Computed values

Crystal & Symmetry & Case & Functional & Result & experimental value \\
\hline
Fe$_6$ZrGe$_4$ & #166 & spins 120° order & WC & total magnetic moment per atom 0.00 μ_B/atom & - \\
MnPt3 & P4/mmm & +2.4% biaxial strain in the (001) plane, other dimensions held & r²SCAN & average DOS within approximately ±0.4 eV of the Fermi level 0.888 states/eV per atom; maximum atom-resolved spin moment 4.014 Bohr magnetons; average in-plane stress (tensile positive) 10.29 GPa & unstrained MnPt3 (Cu3Au type, Pm-3m): ordered moment 3.64 μB (for Mn) \\
BaPdF$_5$ & #71 & - & r²SCAN & mean atomic volume 18.8 Å^3/atom & - \\
TaOsAgO$_6$ & #149 & +2% biaxial strain in the (0001) plane, other dimensions held & r²SCAN & total magnetic moment per atom 0.22 μ_B/atom & - \\
YOF (yttrium oxide fluoride) & #194 & - & GGA-PBEsol & effective mass of electrons 0.53 m_e & - \\
C$_{10}$H$_8$BrN$_3$O$_2$ & #11 & +2% biaxial strain in the (001) plane & GW (G₀W₀@r2SCAN) & computed lowest direct band-gap energy E$_{dir}$ 5.060 eV & - \\
Co$_6$AgAl$_2$ & #69 & - & GGA-PBEsol & average DOS within approximately ±0.2 eV of the Fermi level 0.816 states/eV per atom; spin polarisation in the vicinity of the Fermi level -47.20 %; maximum atom-resolved spin moment 1.438 Bohr magnetons & - \\
RuPd$_3$Ge$_4$ & #6 & +1% biaxial strain in the (001) plane & r²SCAN & mean atomic volume 15.9 Å^3/atom & - \\